First-principles data

With DFT (r2SCAN), we obtain for Tb3ScFe8Si4C4 (space group C2/c) (remark: 4f moments left out) a largest site-resolved magnetic moment of 1.95 μ_B, a net magnetization of 0.00 T, a magnitude of the spin polarisation P at the Fermi energy of 0.00 % and an energy of the lowest non-ferromagnetic order relative to the ferromagnetic state of -141.1 meV per magnetic atom.